First-principles data

BaO6Ta2 in P-31m, neutral V_O defect / r2SCAN / net magnetic moment of the vacancy supercell relative to the pristine supercell 0.00 Bohr magnetons
CuGaLa3S7(20-21) surface in P6_3 / r2SCAN / surface energy σ 0.62 J/m²
P-doped ZnTe (10^20.3 cm⁻³) grown at 1000 °C with an anion share of 0.5 / VASP (PBEsol) / log10 p (cm^-3) 20.30 / log10 of the compensating charge concentration in cm⁻³ 15.47 / dopant chemical potential relative to saturation 0.0909 eV
Hf2LiMgSi2(001) surface in P-4m2 / PBE / surface energy σ 1.09 J/m²
Rh5AuBe4 in P4/mmm / r2SCAN / total magnetic moment per atom 0.00 μB/atom
Br2Se2Ta in P-1 / r2SCAN+rVV10 / E_f -0.82 eV atom⁻¹
CaCu2S2 in P-3m1 / r2SCAN+rVV10 / total magnetic moment per atom 0.00 μB/atom
HfO4Rb2Zn in I-4, neutral V_Zn defect / r2SCAN / net magnetic moment of the vacancy supercell relative to the pristine supercell 0.00 Bohr magnetons
BaIr12Lu11 in P4/mmm / r2SCAN / E_f -0.91 eV atom⁻¹
MoC on the HfO2/SiO2 bilayer dielectric (2.9 nm/0.4 nm) with 2 iridium atom(s) at the contact plane and 1 aluminum atom(s) at the cap plane / our DFT code (LDA) / threshold voltage (Vt) 0.403 V / common logarithm of the gate leakage current per unit area -7.77 A/cm² / areal carrier density in the channel 4.61 10¹²/cm² / effective work function (EWF) 4.61 eV / work of separation W_sep 3.63 J/m²
hexagonal Fe3Sn / r2SCAN / ρ 8.38 g/cm³ / energy above the lowest-energy combination of other phases 64 meV per atom / atomisation energy per atom 4.25 eV atom⁻¹ / electronic DOS g(EF) 0.56 per eV per atom
Co2CsO4Rb in I-4 / r2SCAN+U / ρ 4.84 g/cm³ / energy above the lowest-energy combination of other phases 19 meV per atom
F8SbTl(001) surface in P2_1 / band alignment in G0W0 (on r2SCAN's bands) / ionization energy (G0W0) 12.92 eV / EA (G0W0, most stable surface) 7.62 eV
CaKSb in P4/nmm / HSE06 / calculated minimum direct energy gap 2.43 eV
InNiSb in R-3m / r2SCAN / total magnetic moment per atom 0.00 μB/atom
AlBaGeH(0001) surface in P3m1 / r2SCAN+rVV10 (remark: may be polar) / surface energy σ 1.07 J/m²
ilmenite-type O3SbTl in R-3 / an optimally tuned hybrid (PBE-based) / optimally tuned short-range exact-exchange fraction 48.4 % / quadratic spread of the Wannier function used to tune the functional 2.72 Å²
Cu2KP2Y in P-3m1 / r2SCAN / volume per atom 20.1 Å^3/atom
LiMgCl3 in P21/m / r2SCAN+rVV10 / volume per atom 20.0 Å^3/atom
ThGa2 in P4/nmm, (001) surface / PBE / surface energy σ 1.33 J/m²
ClSSm in Pmmn / TASK (remark: 4f levels left out) / TASK-calculated energy separation between the lowest direct gap and the fundamental gap 0.04 eV
RbNaMg2H6 in Fm-3m / r2SCAN / Eb (hydrogenic donor) 14.33 meV / effective donor Bohr radius aD 21.4 Å / total (electronic + ionic) dielectric constant ε0 for screening of a point charge 23.7
Zn zeolitic imidazolate framework (position 2: F, positions 4 and 5: H) / our DFT code (PBE-D4) / refractive index n 1.292 / ρ 0.963 g/cm³
Al8ThU3 in R3m / r2SCAN / largest atomic magnetic moment 2.64 Bohr magnetons / μ_0M_s 0.18 T / magnitude of the spin polarization at the Fermi level 2 %
BN: monolayer hexagonal BN with 2 O added, and 1 B and 2 N removed, structure 708622 / r2SCAN / net change in energy since the start -3.07 eV
GaN: GaN with 2 N and 2 H added, in charge state +2, structure bc6ea7 / r2SCAN / net change in energy since the start -4.11 eV
MgO6Pb2U in P2_1/c / r2SCAN / ρ 9.09 g/cm³ / energy above the lowest-energy combination of other phases 40 meV per atom / atomisation energy per atom 5.40 eV atom⁻¹
Th2Os in P6/mmm / r2SCAN+rVV10 / ρ 12.61 g/cm³ / atomisation energy per atom 7.21 eV atom⁻¹ / electronic DOS g(EF) 1.08 per eV per atom
O3Sc2(0001) surface in P-3m1 / HSE06, with the vacuum from r2SCAN / HSE06 ionisation potential (IP) 7.77 eV / electron affinity (EA) from the HSE06 hybrid functional 2.61 eV
SbSc2 in P4/nmm / PBE / largest atomic magnetic moment 0.24 Bohr magnetons / μ_0M_s 0.05 T / magnitude of the spin polarization at the Fermi level 14 % / energetic preference for ferromagnetism over the lowest-lying alternative ordering 1 meV per magnetic atom
breithauptite (NiSb) in P63/mmc, (10-10) surface, no spin / PBE / surface energy σ 0.77 J/m²
CuSnY(10-12) surface in P6_3mc / RPBE / RPBE adsorption energy of C 2.28 eV